First-principles data

a-SiO2 with a surface OH coverage of 4.1 per nm², (benzene)(1,3-cyclohexadiene)ruthenium adsorbed on a full inhibitor layer of acetic acid (bound by AcOH + OH* → C2H3O2* + H2O; 3.4 per nm²), less one molecule per cell,, 1.45 nm² periodic slab model by r2SCAN+rVV10 (remark: not checked against measurements; one patch of a glass that a learned potential made; the slab has a lower form) => energy change on adsorption of the intact molecule (negative if bound) -0.74 eV
amorphous HfO2 with 6.7 OH per nm², tetrakis(dimethylamido)molybdenum adsorbed, 1.19 nm² cell by optB88-vdW//r2SCAN+rVV10 (remark: not checked against measurements; a structure isn't fully relaxed; one patch of a glass that a learned potential made) => energy change on adsorption of the intact molecule (negative if bound) -1.37 eV
bare Mo(110), HfCl4 adsorbed on a full inhibitor layer of aniline (bound by aniline → C6H6N* + ½ H2; 2.6 per nm²), 1.54 nm² cell by r2SCAN+rVV10 (remark: not checked against measurements) => energy change on adsorption of the intact molecule (negative if bound) -0.71 eV
a-TiO2 with a surface OH coverage of 4.1 per nm², bis(ethylcyclopentadienyl)ruthenium adsorbed on a full inhibitor layer of (dimethylamino)trimethylsilane (bound by SiMe3(NMe2) + H* → SiC3H9* + C2H7N; 3.4 per nm²), 1.46 nm² periodic slab model by HSE06-D3(BJ)//r2SCAN+rVV10 (remark: not checked against measurements; one patch of a glass that a learned potential made) => energy change on adsorption of the intact molecule (negative if bound) -0.78 eV
amorphous Si3N4 with 4.3 NH2 and 4.3 NH per nm², carrying the product of N-H* + Ru(EtCp)2 → N-Ru(EtCp)* + EtCpH, H2 adsorbed, 1.16 nm² periodic slab model by ωB97M-V//r2SCAN+rVV10 (remark: not checked against measurements; one patch of a glass that a learned potential made; the precursor's own reaction is doubtful; the slab has a lower form) => energy change on adsorption of the intact molecule (negative if bound) -0.14 eV
bare W(110), Mo(CO)6 adsorbed on a full inhibitor layer of trimethylamine (bound by NMe3 → C3H8N* + ½ H2; 3.4 per nm²), 1.48 nm² cell by rev-vdW-DF2//r2SCAN+rVV10 (remark: not checked against measurements) => energy change on adsorption of the intact molecule (negative if bound) -0.40 eV
wurtzite CoO(0001) with 5.7 bridging OH per nm² (a model of cobalt's native oxide), (dimethylamino)trimethylsilane adsorbed, 1.40 nm² cell by rev-vdW-DF2//r2SCAN+rVV10 (remark: not checked against measurements; this method nearly closes the oxide's gap) => energy change on adsorption of the intact molecule (negative if bound) -0.68 eV
clean (0001) facet of Ru, (1-ethyl-1,4-cyclohexadiene)(ethylbenzene)ruthenium adsorbed on a full inhibitor layer of ethanol (bound by EtOH → C2H5O* + ½ H2; 5.7 per nm²), less one molecule per cell,, 1.57 nm² periodic slab model by optB88-vdW//r2SCAN+rVV10 (remark: not checked against measurements; the inhibitors move aside, over an unknown barrier) => energy change on adsorption of the intact molecule (negative if bound) -0.87 eV
a-Al2O3 with a surface OH coverage of 7.2 per nm², GaCl3 adsorbed on a full inhibitor layer of (dimethylamino)trimethylsilane (bound by SiMe3(NMe2) + H* → SiC3H9* + C2H7N; 2.7 per nm²), less one molecule per cell,, 1.11 nm² periodic slab model by rev-vdW-DF2//r2SCAN+rVV10 (remark: not checked against measurements; one patch of a glass that a learned potential made; the slab has a lower form) => energy change on adsorption of the intact molecule (negative if bound) -1.92 eV
clean (0001) facet of Co, TiCl4 adsorbed, 0.84 nm² periodic slab model by optB88-vdW//r2SCAN+rVV10 (remark: not checked against measurements) => energy change on adsorption of the intact molecule (negative if bound) -2.33 eV
bare TiN(100), phenol adsorbed, 1.16 nm² cell by r2SCAN+rVV10 (remark: not checked against measurements) => energy change on adsorption of the intact molecule (negative if bound) -1.13 eV
Si(100)-2×1:H, with a single H on every dimer atom, MoOCl4 adsorbed, 1.18 nm² periodic slab model by HSE06-D3(BJ)//r2SCAN+rVV10 (remark: not checked against measurements; an electron probably moves on adsorption; its electronic state is in doubt) => energy change on adsorption of the intact molecule (negative if bound) -0.87 eV
clean (111) facet of Cu, RuO4 adsorbed on a full inhibitor layer of methanesulfonic acid (bound by MeSO3H → CH3SO3* + ½ H2; 5.4 per nm²), 1.48 nm² periodic slab model by r2SCAN+rVV10 (remark: not checked against measurements; the adsorbed precursor has a lower state, perhaps behind a barrier; the adsorbed precursor is ionized, so this holds only at about one per cell; the inhibitors move aside, over an unknown barrier; the reference layer relaxed to a lower form) => energy change on adsorption of the intact molecule (negative if bound) -0.77 eV
clean TiC(100), MoO2Cl2 adsorbed, 1.21 nm² periodic slab model by RPBE//r2SCAN+rVV10 (remark: not checked against measurements) => energy change on adsorption of the intact molecule (negative if bound) -1.44 eV